First-principles data

Task: estimate the r2SCAN+rVV10 result for K3SbSe4 (space group #161).
Answer: magnetic moment 0.00 μB per atom

Task: estimate the r2SCAN+rVV10 result for wurtzite BP (space group #186).
Answer: magnetic moment 0.00 μB per atom

Q: What does r²SCAN give for TlCu4Se3 (space group P4/mmm)?
A: The magnetic moment is 0.00 μB per atom.

Q: What does r2SCAN+rVV10 give for ZrZn (space group Pm-3m)?
A: The magnetic moment is 0.00 μB per atom.